Calculated properties

formula  space group  method  result
orthorhombic ZrZnBi2  Pmmn, no. 59  r2SCAN+rVV10  density 10.00 g/cm³; energy above competing phases 46 meV/atom; cohesive energy 3.45 eV/atom; states at Fermi level 0.45 per eV per atom
orthorhombic AgLaMgSe3  Pnma, no. 62  PET-MAD, harmonic, on a structure that the potential relaxed and DFT didn't  lowest optical phonon at Γ (negative if imaginary) by a learned potential 21 cm⁻¹; highest phonon at Γ without the LO shift by a learned potential 255 cm⁻¹; lowest phonon among the waves that double the cell (negative if imaginary) by a learned potential 15 cm⁻¹; most imaginary phonon (negative, or 0 if there is none) by a learned potential 0 cm⁻¹; top of the phonon spectrum by a learned potential 257 cm⁻¹; mean phonon frequency by a learned potential 124 cm⁻¹
tetragonal Ga2MoO6  P4_2/mnm, no. 136  r2SCAN meta-GGA  computed band gap 1.01 eV
triclinic EuPtTiTe5  P-1, no. 2  r2SCAN meta-GGA  formation energy -0.83 eV per atom
orthorhombic BaTa2Se2S2  Pmm2, no. 25  r2SCAN+rVV10  magnetic moment 0.00 μB per atom
monoclinic CuNiCoSnS4  Cm, no. 8  r2SCAN+rVV10  formation energy -0.41 eV per atom
triclinic Cs4NaPbNS3  P-1, no. 2  r2SCAN meta-GGA  formation energy -0.98 eV per atom
orthorhombic Nb4Ge3  Pbam, no. 55  r2SCAN meta-GGA  formation energy -0.49 eV per atom
tetragonal Nb8Si  P4/mmm, no. 123  r2SCAN meta-GGA  computed band gap 0.00 eV
trigonal Sr2Mg3ZnP4  P3m1, no. 156  LAK  computed least direct gap 2.13 eV; computed band gap with spin-orbit coupling 1.92 eV
triclinic LiMg8Zn4Ta7N20  P1, no. 1  r2SCAN meta-GGA  volume 13.0 Å³ per atom
triclinic Cr2Re4O16(O2)·12H2O  P-1, no. 2  r2SCAN+rVV10  formation energy -1.34 eV per atom
trigonal Cu15Fe3Sc16AlSnO38N  P3, no. 143  r2SCAN+U  volume 12.4 Å³ per atom
monoclinic La2NiO5  C2/m, no. 12  r2SCAN+U  volume 14.3 Å³ per atom
monoclinic MoCo3Ni3  P2_1/m, no. 11  r2SCAN meta-GGA  formation energy 0.03 eV per atom
orthorhombic AuAl5Si4  Cmcm, no. 63  r2SCAN meta-GGA  density 3.96 g/cm³; energy above competing phases 135 meV/atom; cohesive energy 4.02 eV/atom; states at Fermi level 0.26 per eV per atom